Computed values

Within r2SCAN, Sr2Rh4GaSn3 (P-4m2) is found to have a C11 of 137 GPa, a C12 of 71.8 GPa, a C13 of 89.4 GPa, a C33 of 132 GPa, a C44 of 33.8 GPa and a C66 of 34.5 GPa.

Co6AlGe (P4/mmm, #123) was studied in r2SCAN, where its C11 equals 354 GPa, its C12 equals 76.7 GPa, its C13 equals 159 GPa, its C33 equals 269 GPa, its C44 equals 137 GPa and its C66 equals 55.7 GPa.